hexagonal BN, uniaxial [0001] strain of +3%, laterally clamped by r²SCAN+rVV10 (remark: doubtful) -> reciprocal of the direction-averaged inverse hole effective mass 1.070 m₀
Mg5ZnO6 (Cmmm) by DFT-PBEsol -> conduction-band effective mass 0.31 m₀
hexagonal Gd2O3 (P-3m1), -1.5% uniaxial strain along [1-100] by rigid-ion Morse (force field) -> lowest optical phonon frequency at Γ (imaginary shown as negative) 87.41 cm⁻¹
Ga2NP (P3m1) by LAK -> average DOS within approximately ±0.2 eV of the Fermi level 0.046 states/eV per atom
K2ClF (P4/mmm) by PET-MAD-S 1.6 (machine-learned potential) -> compression modulus 24 GPa
Y2AuAlTe5 (P3m1) by rev-vdW-DF2 -> formation energy from the elements -0.8 eV atom⁻¹
BiSbO4 (P2_1/c), biaxially strained by -4.5% in the (001) plane by SevenNet-l3i5+D3(BJ) (machine-learned potential) -> E_strain 12.30 meV per atom, mean biaxial stress (tension positive) -2.486 GPa
Sn2S2SeTe (P3m1), -1% biaxial strain in the (0001) plane by PBE+D3 -> V/N 26 Å³/atom